First-principles data

At the transition-state theory on PBEsol level, a single Ag adatom at a B step (with a triangular microfacet) of Rh(111) (remark: the same calculation in r2SCAN+rVV10 missed its lab check on barriers; the prefactor is assumed, and may be tenfold off) shows a rate per path of descending the step by exchange (25 °C) of 0.00016 s⁻¹, a rate per path of descending the step by exchange (100 °C) of 0.25 s⁻¹, a rate per path of descending the step by exchange (250 °C) of 1100 s⁻¹ and a rate per path of descending the step by exchange (400 °C) of 120000 s⁻¹.